Computed values

At the r2SCAN meta-GGA level, LaPtSb (space group F-43m) shows a formation energy of -1.29 eV/atom.
According to r2SCAN meta-GGA, AsGeTe (space group R3m) has a density of 5.86 g/cm³, an energy above competing phases of 126 meV/atom, a cohesive energy of 2.94 eV/atom and a states at Fermi level of 0.21 per eV per atom.
According to r2SCAN meta-GGA, CePd2Rh (space group P4/mmm) has a formation energy of -0.78 eV/atom.
At the r2SCAN meta-GGA level, AsRhV (space group Pnma) shows a formation energy of -0.62 eV/atom.
According to r2SCAN meta-GGA, LiSnYb (space group P-6m2) (spin polarisation off) has a formation energy of -0.61 eV/atom.
According to r2SCAN meta-GGA, Mg5N4Sr (space group P-3m1) has a density of 3.43 g/cm³, an energy above competing phases of 82 meV/atom and a cohesive energy of 3.77 eV/atom.
At the DFT (PBE) level, BIrPrPt (space group P3212) shows a formation energy of -0.74 eV/atom.
At the DFT (PBE) level, cubic Laves phase Al2Gd shows a largest atomic moment of 7.18 μB, a magnetisation of 1.39 T, a size of the spin polarisation at Fermi level of 37 % and a lead of parallel spins over the best other order of 19 meV per magnetic atom. Experimentally, it has a saturation moment per atom of 2.37 μB.
At the HSE06 hybrid DFT level, O5Ra4Sr (space group R-3m) shows a formation energy of -2.36 eV/atom.
According to r2SCAN+rVV10, GeK2O6Te (space group R3) has a volume of 14.0 Å³/atom.
According to G₀W₀@r2SCAN, LuO8TaVY (space group I-4) has a theoretical excess of the least direct gap over the band gap by G0W0, before the exciton of 0.00 eV.
At the r2SCAN+rVV10 level, AuHg2K3Pb2 (space group C2/m) shows a formation energy of -0.25 eV/atom.